Simulation summary

Q: What does our DFT code (r2SCAN) give for MoS2, doped with 10^20.51 cm⁻³ Nb, grown at 1100 °C with anion share 0.8 (remark: an upper limit)?
A: The log10 of the compensating charge density in cm⁻³ is 12.

Q: What does Quantum ESPRESSO (PBE) give for a 20-micron zincblende AlGa₃N₄ film with a doping level of 2 x 10^15 cm^-3?
A: The reverse breakdown voltage V_BR is 2540 V, the peak E-field at breakdown is 1.67 MV/cm, the decimal logarithm of the current density due to tunnelling at breakdown is -8.75 A/cm² and the field giving 10⁴ impact ionizations per electron per centimeter is 2.53 MV/cm.

Task: estimate the evGW0 from r2SCAN result for ordered Sr₀.₅Ca₀.₅O (space group R3̄m, No. 166).
Answer: lowest direct quasiparticle bandgap at the evGW₀ level 6.47 eV

Q: What does r2SCAN+rVV10 give for Ba₄Ge₄H (space group Pmmn, No. 59)?
A: The net spin moment is 0.00 μ_B/atom.

Task: estimate the r2SCAN with spin-orbit coupling result for half-Heusler IrZrSb.
Answer: spin-orbit split-off energy Δ_SO (r2SCAN) 0.642 eV, spin splitting at the top of the valence band with the r2SCAN meta-GGA 1 meV, CBM spin splitting (r2SCAN) 0.000 meV, r2SCAN Rashba coefficient α_R at the CBM 0.03 eV Å and valley splitting energy at the top of the valence band with the r2SCAN meta-GGA 0.000 meV

Task: estimate the VASP (PBEsol) result for GaAs with 8% GaSb, doped with 10^19.35 cm⁻³ Mg, grown at 500 °C with anion share 0.6 and 10^−1 bar of hydrogen, annealed at 400 °C.
Answer: log₁₀ of the hole density in cm⁻³ 19.35, acceptor binding energy 0.0194 eV, solid solubility as log10(atoms/cm³) 18.80 and supersaturation Δμ 0.155 eV

Task: estimate the VASP (PBEsol with hybrid band edges) result for SnSe (dopant: Na, doping density: 10^17.5/cm³, growth: 300 °C at anion share 1).
Answer: log₁₀ of the hole density in cm⁻³ 18.05, acceptor binding energy 0.00163 eV, solid solubility as log10(atoms/cm³) 19.42 and supersaturation Δμ -0.380 eV

Q: What does VASP (PBEsol with hybrid band edges) give for Si, doped with 10^19.82 cm⁻³ B, grown at 1200 °C?
A: The log₁₀ of the hole density in cm⁻³ is 19.82, the acceptor binding energy is 0.0274 eV and the supersaturation Δμ is -0.0736 eV.

Q: What does HSE06+D3 give for HgBrCl (space group Pmmn)?
A: The ΔH_f is -0.63 eV atom⁻¹.

Task: estimate the PBE plus HSE06's difference at one k-point, with HSE06 band edges result for the Se–Al complex in the 4 µm Si layer doped at 5×10¹⁴ cm⁻³.
Answer: energy of the first level measured from the valence-band edge 0.876 eV and energy distance from the last level up to the conduction band 0.279 eV

Task: estimate the r²SCAN result for Al₃Ir₂Th (space group P6/mmm, No. 191).
Answer: cell volume per atom 17.7 Å3/atom

Q: What does RPBE give for the (001) surface of W₃TiMgN₆ (space group P1, No. 1)?
A: The RPBE ΔE_ads(*O) is -0.43 eV.